DFT results

According to SCAN, LuSeH in P$\bar{6}$m2 has an onset of strong absorption (10 per μm) of 3.327 eV, a reflectance at 589 nm of 28.35 %, a refractive index at 589 nm of 3.278, an extinction coefficient at 589 nm of 0.030, a refractive index at 193 nm of 2.236 and an extinction coefficient at 193 nm of 2.410.

At the DFT-PBEsol level, Cu$_{10}$AlPt in P$\bar{6}$2m (on the lattice of Cu10AlIn) (remark: doubtful) shows a refractive index at 589 nm of 1.794.

According to PET-OMat-S (machine-learned potential), MnFe$_{2}$Ni$_{8}$ in C2/m (+2.4% uniaxial strain along [100]) has a volume of 11.2 Å³ per atom.

At the DFT (r2SCAN) level, FePd$_{7}$ in Fm$\bar{3}$m shows a density of states within about 0.2 eV of the Fermi level of 1.031 states/eV per atom, a spin polarisation near the Fermi level of -58.76 %, a shear modulus (Hill average) of 63.31 GPa, a Young's modulus (Hill average) of 170.5 GPa, an elastic constant C11 of 237.7 GPa and an elastic constant C12 of 158.9 GPa.